Calculated properties

Q: What does PET-OMAD-S (machine-learned potential) give for C1 N1 Nb1 Ta1 in Cm (at 4.5 GPa)?
A: The volume is 10.8 Å³ per atom.

Task: estimate the r2SCAN meta-GGA result for As1 F6 K1 Rb2 in Fm-3m (+0.75% shear strain between [001] and [110]) (remark: doubtful).
Answer: hole conductivity effective mass (directional harmonic mean) 2.066 mₑ